{"formula": "θ-Al2O3", "sg": "C2/m", "case": "Hf on Al's site, on the Al site with 6 O neighbours at a mean 1.93 Å, net spin 1 μB at charge 0 and 0 μB at charge -1", "xc": "HISS", "remark": "such values missed their lab check", "emission width at 0 K (hole capture at charge -1) [eV]": 0.75}
{"formula": "a-Si:H (10% H, H12Si108 cell)", "case": "reaction Si-H + NH3 → Si-NH2 + H2 of one molecule with one Si-H bond, at one 1.5 Å bond picked for a low transition state, with the attacked Si bonded to H at 1.50, Si at 2.32, Si at 2.36 and Si at 2.37 Å, and the leaving H to 1 Si", "xc": "rev-vdW-DF2 on r²SCAN+rVV10 geometries", "remark": "barely checked against measurements; a learned potential made the glass; some cells of the glass have a lower form; probably about 0.2 eV too low, to judge by coupled cluster on molecules; the highest of 2 saddles", "transition-state energy (relative to the free gas and the empty glass) [eV]": 0.45}
{"formula": "N on O's site near the interface of amorphous Al2O3 on amorphous InGa3Zn2O8", "case": "5.2 Å into the amorphous Al2O3 from interface 1, at a site bonded to 4 Al, Fermi level at the VBM of amorphous InGa3Zn2O8, against N2 molecules and O2 molecules", "xc": "HISS", "remark": "one site in one model; includes a wider rearrangement of the stack; not checked against measurements", "formation energy (charge +3) [eV]": -1.79, "formation energy (charge +2) [eV]": 0.73}
{"formula": "aluminum fluoride (AlF3)", "case": "PKA on the Al sublattice, α-AlF3 structure, bonded to 6 F, 176-atom cell at 0 K, kicked about 3° off [11-20], 38° from pointing at a bonded neighbour, on a line that passes 0.2 Å from the Al atom 4.8 Å ahead, one trajectory after a recoil of 61.6 eV", "xc": "PBEsol on r²SCAN geometries", "remark": "not checked against measurements", "potential energy over the perfect crystal's (at the trajectory's highest frame) [eV]": 39.05}
{"formula": "glassy In2O3", "case": "O atom (bonded to 3 In at 2.10 to 2.11 Å), defect-free, quenched sample 7", "xc": "HSE06 on r²SCAN geometries", "remark": "such values missed their lab check; a learned potential made the glass", "quadrupole coupling C_Q of ¹⁷O [MHz]": 4.62}
{"formula": "amorphous oxide of Ga and Zn in the atomic ratio 1:2", "case": "O atom (bonded to 2 Ga and 1 Zn; 3.70 Å from the defect) at interstitial H (charge -1; as a hydroxyl; nearest metals Ga at 2.5 Å, Zn at 2.6 Å, Zn at 2.7 Å, Zn at 2.8 Å and Ga at 2.8 Å)", "xc": "HSE06 on r²SCAN geometries", "remark": "such values missed their lab check; a learned potential made the glass; metals trap two of the electrons, and in HSE06 such forms are almost never as stable as charge +1", "quadrupole coupling C_Q of ¹⁷O [MHz]": 5.38}
{"formula": "Nb(110) + 1.1 F/nm² (adsorbed on the bare surface)", "case": "reaction HF(g) → F(surface) + 1/2 H2(g), 0.92 nm² cell", "xc": "RPBE//r²SCAN+rVV10", "remark": "r2SCAN+rVV10 missed its lab check", "mean reaction energy (from zero up to this coverage) [eV]": -1.62}
{"formula": "IGZO (InGaZnO4)", "sg": "P2/m", "case": "Li_Zn–N_O pair, with its cations ordered, on the O site with 2 Ga + 2 Zn neighbours at a mean 2.03 Å, net spin 1 μB at charge +3 and 2 μB at charge +2, in a metastable form at charge +3", "xc": "hybrid DFT (HSE06)", "remark": "it has rearranged away from the named sites; one charge is never the lowest (negative U); one charge would lose its carrier to a band", "transition level above valence band (+3/+2) [eV]": -0.08, "transition level below conduction band (+3/+2) [eV]": 3.10}
{"formula": "short-circuited Ru(0001)/Pca2_1-ZrO2(111)/Ru(0001) heterostructure", "case": "6 cation planes thick, hcp Ru strained to fit the film, abrupt single-domain model, polarization counted from cubic fluorite, with 1/2 F added for each outermost cation at its top interface, polarized toward the top interface", "xc": "r²SCAN+rVV10", "remark": "not checked against measurements; rough, as the potential in the film isn't linear; the film became distorted at an interface", "out-of-plane electric field in the film (negative if it opposes the polarization) [MV/cm]": 1.5}
{"formula": "adsorbed SiFN(CH3)2 on the Mo–Si-terminated t-MoSi2(110) surface (t = tetragonal)", "xc": "r²SCAN+rVV10//rev-vdW-DF2", "remark": "the same calculation in rev-vdW-DF2 missed its lab check", "formation energy (against CH4(g), NH3(g), SiH4(g), HF(g) and H2(g)) [eV]": -0.98}
{"formula": "AlCpCl adsorbed on Al/Cu-terminated η2-CuAl(001) (axes b < c < a)", "xc": "r²SCAN+rVV10//rev-vdW-DF2", "remark": "the same calculation in rev-vdW-DF2 missed its lab check", "formation energy (against Al(s), CH4(g), HCl(g) and H2(g)) [eV]": 4.20}
{"formula": "clean Ge(100)-p(2×2) with buckled dimers", "case": "surface Ge atom (bonded to 3 Ge, and to Al of the adsorbate; 0.3 Å below the adsorbate-free surface's top heavy atom) beside intact adsorbed AlCl3, coverage 0.78 per nm²", "xc": "r²SCAN ΔSCF on r²SCAN+rVV10 geometries", "remark": "its lab check passed, but had no case like this; a 3p hole stands in for the 3d one", "core-level Ge 3d5/2 binding energy (from the vacuum level of the adsorbate-free surface, calibrated to one measured line) [eV]": 33.60, "core-level Ge 3d5/2 binding-energy shift (relative to the substrate's own line) [eV]": -0.20, "initial-state part of the Ge 3d5/2 shift (relative to the substrate's own line) [eV]": -0.23, "final-state (screening) part of the Ge 3d5/2 shift (relative to the substrate's own line) [eV]": 0.03}
{"formula": "(111) surface of MgO, hydroxylated with 13.1 bridging OH per nm²", "case": "band of the Si-O stretch of O bonded to three Mg and Si (mixed with the symmetric Mg-O stretch of O bonded to three Mg and Si; one mode per cell) at the reacting site after the step O-H* + SiMe3(NMe2) → O-SiMe3* + HNMe2, 0.9 nm² cell", "xc": "r²SCAN+rVV10", "remark": "not checked against measurements; the product may have lower forms", "infrared intensity (per cell, field normal to the surface) [km/mol]": 140}
{"formula": "rhombohedral lanthanum aluminate", "case": "Hf_Al center, in its lowest form at each charge", "xc": "DFT (r2SCAN)", "remark": "rough, as the host's stress is far from linear; not checked against measurements", "lowest principal value of the elastic dipole (positive if it expands the crystal) (charge +1, Fermi level at the valence band top) [eV]": 18.4, "middle principal value of the elastic dipole (positive if it expands the crystal) (charge +1, Fermi level at the valence band top) [eV]": 20.4, "highest principal value of the elastic dipole (positive if it expands the crystal) (charge +1, Fermi level at the valence band top) [eV]": 20.4}
{"formula": "monoclinic P21/c HfO2 co-doped with La (3.12%) and V (3.12%) on the cation sublattice", "case": "stress-free, one quasi-random Hf30LaVO64 cell", "xc": "r²SCAN+rVV10", "effective coordination number of La": 6.7, "mean bond length of La [Å]": 2.344, "effective coordination number of Hf": 6.7, "mean bond length of Hf [Å]": 2.127, "effective coordination number of V": 4.2, "mean bond length of V [Å]": 1.851}
{"formula": "ordered AlSb0.5As0.5", "sg": "P-4m2", "case": "Pd_i center, an ordered alloy", "xc": "G0W0@r²SCAN + r²SCAN+rVV10 relaxation energies", "remark": "a lower state may be missing; spin-orbit coupling matters here, and is left out; less sure for a partly filled d or f shell; not converged with the cell's size; not checked against measurements", "transition level above valence band (+1/0) [eV]": 0.30}